{"compound": "Li₃Dy₂ErS₆ (lithium dysprosium erbium sulfide)", "space_group": "No. 12", "method": "r2SCAN", "electron density of states mass [m_e]": 1.2, "effective density of conduction states at 300 K [per cm³]": 3.2e+19, "distance to the next conduction band [eV]": 0.64, "hole mass [m_e]": 0.96, "hole density of states mass [m_e]": 2.7, "effective density of valence states at 300 K [per cm³]": 1.1e+20}
{"compound": "LaBi₃Cr₄O₁₂ (lanthanum bismuth chromium oxide)", "space_group": "No. 6", "method": "r2SCAN+U shifted to the HSE06 gap", "onset of direct absorption at 1 per μm [eV]": 3.85, "theoretical onset above band gap [eV]": 0.17, "onset of direct absorption at 10 per μm [eV]": 4.01, "direct absorption at 589 nm [per μm]": 0.00, "efficiency of an ideal solar cell 0.5 μm thick by direct absorption [%]": 0.2}
{"compound": "LaMoPO", "space_group": "No. 129", "method": "r2SCAN", "elastic constant (C11) [GPa]": 171, "elastic constant (C12) [GPa]": 132, "elastic constant (C13) [GPa]": 68.7, "elastic constant (C33) [GPa]": 154, "elastic constant (C44) [GPa]": 47.2, "elastic constant (C66) [GPa]": 79.8}
{"compound": "Ti₄Nb₂Sn₃C₃ (titanium niobium tin carbide)", "space_group": "No. 15", "method": "r2SCAN", "electrons per atom (filled shells, Sn 5p)": 2.8, "band centre from the Fermi level (filled shells, Sn 5p) [eV]": -3.73, "electrons per atom (filled shells, C 2p)": 3.3, "band centre from the Fermi level (filled shells, C 2p) [eV]": -4.10}